Computed values

Calculations on a shorted FeCAP made of (001)-oriented Pca21 HfO2 and Pt(110) electrodes (8 cation planes thick, fcc Pt strained to fit the film, abrupt single-domain model, polarization counted from cubic fluorite, polarized from bottom to top, with one O moved from the film's outermost layer into the electrode at the bottom interface, one per 79 Å², neutral cell) with r2SCAN+rVV10 (remark: not checked against measurements; the electrode is strained by up to 6.2%; an electrode reconstructed; the defect may be spread over several sites) yield a shortest vacancy–Pt distance after geometry optimization of 1.88 Å, a shortest vacancy–O distance after geometry optimization of 2.41 Å, a shortest vacancy–Hf distance after geometry optimization of 2.24 Å and a shortest O–Pt separation of the relocated O after relaxation of 2.00 Å.